Crystal	Symmetry	System	Method	Remark	Result	measured
tetragonal Cs3RbSe2	P-4m2	-	HSE06	-	formation energy from the elements -1.16 eV per atom	-
triclinic C22H24S2	P-1	-	LDA	doubtful: the result may owe much to the strain of another method's geometry	harmonic mean of the directional hole effective masses 4.226 m0	-
cubic RuPdP	F-43m	-	RPA@r2SCAN	-	formation energy from the elements -0.41 eV per atom	-
BC8 carbon	-	-	HSE06@PBE	-	theoretical band-gap energy 3.64 eV	C (diamond, Fd-3m): band gap 5.4 eV (300 K)
C6H8Al2O4	P-1	at 3 GPa	rVV10	-	cell length a 4.944 Å; lattice parameter b 4.892 Å; cell parameter along the c axis 7.489 Å; crystal density 1.879 g/cm^3; average nearest-neighbor distance ⟨d_NN⟩ 1.156 Å; shortest Al–X distance (X in the first shell) 1.749 Å	-
CuH4WNTe4	I-4	-	MACE-MPA-0+D3(BJ) (machine-learned potential)	without LO-TO splitting	highest-frequency Γ mode without LO–TO splitting 3134 cm⁻¹	-
trigonal In2Al4As5Sb	P3m1	+1% biaxial strain in the (0001) plane, other dimensions held	r2SCAN	-	conduction-band effective mass 0.10 m0	-
rhombohedral Sc2Ru3Co	R-3m	-1% uniaxial strain along [0001]	PBEsol	-	cell length a 5.080 Å; cell parameter along the c axis 12.12 Å; crystal density 8.312 g/cm^3; average nearest-neighbor distance ⟨d_NN⟩ 2.637 Å; shortest Sc–X distance (X in the first shell) 2.919 Å; distance from Sc to its farthest first-shell neighbor 3.101 Å	-
K2CdTiO4	I-4	+2.25% shear strain between [001] and [110]	DD-RSH-CAM	-	theoretical band-gap energy 6.38 eV	-
tetragonal YTaN2O	P4mm	at 10 GPa	HSE06	-	conduction-band effective mass 0.23 m0	-
MnAl12	Im-3	at 5 GPa	PBEsol	-	atomic volume 15.0 Å^3/atom	-
tetragonal MgZnGa	I4mm	-	WC	-	atomic volume 17.6 Å^3/atom	-